First-principles data

the strontium platinum silicide Sr₃Pt₇Si₂ (R3̄m) was studied in r2SCAN, where its V_zz at the Si nucleus equals -2.44 ×10²¹ V/m² and its (V_xx − V_yy)/V_zz at the Si site equals 0.00.
Ti₃Ni₁₂Sn intermetallic (P4/mmm) was studied in r2SCAN, where its d_NN(Ti–Ni) equals 2.50 Å, its shortest Ni–Ni distance equals 2.51 Å and its d_NN(Ni–Sn) equals 2.55 Å.
the lanthanum manganese silver germanide LaMnAgGe₂ (I4̄m2) was studied in r2SCAN, where its spectral extent of optical hyperbolicity equals 0.00 eV and its mean imaginary dielectric constant ε₂ due to interband transitions at wavelengths of 800 to 2500 nm equals 24.
Co4CuAl5 (P4/mmm) was studied in r2SCAN, where its theoretical VBM–CBM gap equals 0.00 eV.
La₃Cu₄Al₂ intermetallic (C2/m) was studied in r2SCAN, where its V_zz at the Al nucleus equals 1.12 ×10²¹ V/m², its (V_xx − V_yy)/V_zz at the Al site equals 0.05, its absolute value of the nuclear quadrupole coupling constant of aluminum equals 3.96 MHz and its highest NQR transition frequency for Al equals 1.19 MHz.
Ti₆MnFe intermetallic (I4/mmm) was studied in r2SCAN, where its average Bader volume per Ti atom equals 14.1 Å3, its average Bader volume per Mn atom equals 17.9 Å3 and its average Bader volume per Fe atom equals 18.7 Å3.
Zn₃NF₃ (Pm3̄m) was studied in r²SCAN+SOC, where its depth of the split-off band below the valence-band maximum equals 0.052 eV, its magnitude of the valence-band spin splitting equals 0.00 meV, its valence-band spin-splitting constant equals 0.00 eV Å, its conduction-band spin splitting equals 0.00 meV and its spin-splitting parameter α of the conduction band equals 0.00 eV Å.
the rubidium barium neptunium oxide Rb₃Ba₂NpO₆ (C2/m) was studied in r2SCAN, where its energy above the ground-state hull equals 0.0 meV atom⁻¹, its cohesive energy E_c equals 4.88 eV atom⁻¹, its mass density equals 5.88 g/cm3 and its formation energy per atom including spin-orbit coupling equals -2.579 eV atom⁻¹.
Within r2SCAN, Y3ZnN (Pm-3m) is found to have a formation enthalpy of -0.92 eV atom⁻¹.
Within r2SCAN, Ca₇Pt₂Au₂ intermetallic (Imm2) is found to have a 450 nm reflectance of 47 %, a 550 nm reflectance of 66 %, a 633 nm reflectance of 70 % and a 650 nm reflectance of 70 %.
Y3Zn3Si (Imm2) was studied in r2SCAN, where its d_NN(Zn–Si) equals 2.40 Å, its shortest Zn–Zn distance equals 2.49 Å, its d_NN(Y–Zn) equals 3.00 Å and its d_NN(Y–Si) equals 3.02 Å.
Within r²SCAN+rVV10, C9H8N2O (P-1) is found to have an electron effective mass of 5.70 m0.
the yttrium cobalt phosphide YCo₂P₂ (P4/nmm) was studied in r2SCAN, where its D(E_F) equals 0.44 per eV per atom.
NiMn2N2 (C2/m) was studied in r2SCAN, where its d_NN(Ni–N) equals 1.84 Å and its d_NN(Mn–N) equals 1.92 Å.
Ba4CeV3O12 (Im-3m) was studied in r²SCAN+U, where its Curie point equals 116 K, its mean-field critical temperature equals 185 K, its Curie-Weiss temperature θ_CW equals 185 K, its magnon bandwidth equals 195 meV, its spin-wave exchange stiffness D equals 236 meV Å² and its magnetic exchange stiffness (A_ex) equals 1.1 pJ/m.
the nickel palladium sulfide NiPd₂S₂ (Ibam) was studied in r2SCAN, where its d_NN(Ni–S) equals 2.25 Å and its d_NN(Pd–S) equals 2.36 Å.
YScIr₂Ga₄ intermetallic (Amm2) was studied in r2SCAN, where its real part of the dielectric constant at a wavelength of 633 nm equals -3.5 and its imaginary part of the dielectric constant at a wavelength of 633 nm equals 18.
YCo4Si (Cmmm) was studied in r2SCAN, where its formation enthalpy equals -0.28 eV atom⁻¹.
Within r2SCAN, Ba₂Pt₆GeSb (R3̄m) is found to have a formation enthalpy of -0.69 eV atom⁻¹.
ordered Nb₂W₂.₅Mo₀.₅ (P4/mmm) was studied in r2SCAN, where its resistivity–mean free path product along the worst axis equals 10.3 ×10⁻¹⁶ Ω m².
Within r2SCAN, LaCo₂Ru intermetallic (R3m) is found to have a formation enthalpy of -0.02 eV atom⁻¹.
the calcium yttrium rhodium antimonide Ca₂YRh₄Sb₃ (P4̄m2) was studied in r2SCAN, where its d_NN(Rh–Sb) equals 2.54 Å, its d_NN(Y–Rh) equals 2.75 Å and its d_NN(Ca–Sb) equals 3.30 Å.
Within r2SCAN, colusite Cu₁₃CrGe₃S₁₆ is found to have a number of electrons in occupied 4p states per Ge atom of 2.2, a number of electrons in occupied 3p states per S atom of 4.8 and an E_F-referenced center of mass of the occupied S 3p partial DOS of -4.17 eV.
the lanthanum cobalt gallium carbide LaCo₂GaC (Cmcm) was studied in r2SCAN, where its formation enthalpy equals -0.23 eV atom⁻¹.